First-principles data

Crystal; Space group; Case; measured; Functional; Remark; Result
LiCuZnAl2Se2S3; C2221; -; -; r²SCAN; -; "ρ 3.62 g/cc; energy relative to the most stable decomposition products 59 meV atom⁻¹; crystal binding energy relative to isolated atoms 3.85 eV per atom"
gadolinium titanium niobate (GdTiNbO6); P2_1/c; -; -; HSE; the magnetic order is undecided; "largest site-resolved magnetic moment 6.87 μ_B; net magnetization 0.00 T; energy advantage of parallel spin alignment over the best alternative arrangement 0.0 meV per magnetic atom"
Ga2Al2Ge9SiO26; P-1; -; -; G0W0@r2SCAN, before the exciton; -; computed fundamental gap from G0W0 without electron–hole interaction 5.28 eV
Ca8PbCu7F32; Cmmm; -; -; r2SCAN+U; -; formation enthalpy -3.10 eV per atom
platinum monoboride (PtB); P6_3/mmc; -; density = 17.253 g/cm³ (X-ray); r²SCAN; -; "ρ 15.54 g/cc; crystal binding energy relative to isolated atoms 5.84 eV per atom; DOS at E_F 0.425 per eV per atom"
CsPb5ScO12; C2/m; -; -; r2SCAN+rVV10; -; formation enthalpy -1.48 eV per atom
Pt5Si4; P2_1/m; -; -; LDA; -; "shear modulus 69 GPa; E 187 GPa"
Nb2AuB; Cmcm; -; -; r²SCAN; -; "ρ 11.24 g/cc; energy relative to the most stable decomposition products 84 meV atom⁻¹; crystal binding energy relative to isolated atoms 6.05 eV per atom; DOS at E_F 0.53 per eV per atom"
Zr10C5As6; R-3m; (0001)-oriented surface; -; r²SCAN; -; work function 4.75 eV
CoPdPt; P-3m1; (0001)-oriented surface; -; r²SCAN; -; work function 4.97 eV
SrCaLaTaO6; P2_1; -; -; HSE; -; cell volume per atom 14.1 Å3/atom
spinel CaY2S4; -; (100)-oriented surface; -; r²SCAN; may be polar; surface energy σ 0.80 J/m^2
La2Zn2SbAsO2; Pmma; -; -; HSE; -; computed E_g 0.99 eV
Lu2OsAl3; P6_3/mmc; point defect He_i; -; r²SCAN; in a cell of 12 atoms; "He binding energy (one added atom) -2.22 eV; volume change on inserting one He atom 6.3 Å³"
Li4ScHf2N5; P21/c; -; -; r²SCAN; -; net magnetization 0.00 μB/atom
YInSe2; R-3m; (0001)-oriented surface; -; r2SCAN+rVV10; -; surface energy σ 0.23 J/m^2
Fe3Co8Si5; Pm-3m; point defect H_i; -; r²SCAN; in a cell of 16 atoms; "H binding energy (one added atom) -1.56 eV; volume change on inserting one H atom 2.8 Å³"
sodium digermanate (Na2Ge2O5); P2_1/c; -; -; HSE; -; formation enthalpy -1.80 eV per atom
Y6NiPt7; R-3; -; -; r²SCAN; -; "ρ 11.47 g/cc; crystal binding energy relative to isolated atoms 6.11 eV per atom; DOS at E_F 0.358 per eV per atom"
VP2O7; C2/c; (111)-oriented surface; -; r²SCAN; -; surface energy σ 0.88 J/m^2
Mn2O3; C2/c; -; Mn2O3 (bixbyite, Ia-3): formation enthalpy = -959 kJ/mol (298 K); HSE; -; formation enthalpy -1.86 eV per atom
tetragonal BaNi2P4; -; -; -; r²SCAN; -; cell volume per atom 17.5 Å3/atom
K3VSe4; P2_12_12_1; -; -; HSE; -; computed E_g (direct) 2.25 eV
LaScS2; R-3m; -; -; r²SCAN; -; cell volume per atom 21.3 Å3/atom